First-principles data

one NH3 molecule on free-standing monolayer h-BN with a 13-atom hole (the three rings about one B) whose 9 rim atoms each carry one H was studied in rev-vdW-DF2 on r2SCAN+rVV10 geometries (remark: r2SCAN+rVV10 missed its lab check on the few such cases measured; partly strain, at r2SCAN+rVV10's lattice constant; only a gas that has settled in a well meets a barrier), where its energy relative to the free gas (at the transition state for passing through) equals -0.247 eV.

isolated Cl₂ molecule on an unsupported 1H-MoS₂ monolayer containing a vacancy of one Mo together with all six of its S neighbours was studied in RPBE-D3(0) on r2SCAN+rVV10 geometries (remark: r2SCAN+rVV10 missed its lab check on the few such cases measured; the empty opening is metastable; one such state, which may not be the lowest), where its energy relative to the free gas (dissociated and chemisorbed) equals -6.09 eV.

one He atom on free-standing monolayer 1H-MoS2 with a vacancy of one Mo and all its six S neighbours was studied in r2SCAN+rVV10 (remark: r2SCAN+rVV10 missed its lab check on the few such cases measured; the empty opening is metastable), where its energy relative to the free gas (at the transition state for passing through) equals 0.42 eV and its barrier to pass through the sheet from its physisorption well equals 0.44 eV.